DFT results

compound & symmetry & functional & result \\
\hline
Y2Bi2O7 & P21 & r²SCAN & first-neighbor distance r(Bi–O) 2.03 Å; first-neighbor distance r(Y–O) 2.20 Å \\
Ca4Ag2Ga & R-3m & r²SCAN & first-neighbor distance r(Ca–Ag) 3.11 Å; first-neighbor distance r(Ca–Ga) 3.14 Å \\
CaScGa & Pnma & r²SCAN & first-neighbor distance r(Sc–Ga) 2.80 Å; first-neighbor distance r(Ca–Ga) 3.10 Å \\
Mg14MnSb & P-6m2 & r²SCAN & first-neighbor distance r(Mg–Mn) 3.08 Å; nearest-neighbour Mg–Mg distance 3.09 Å; first-neighbor distance r(Mg–Sb) 3.16 Å \\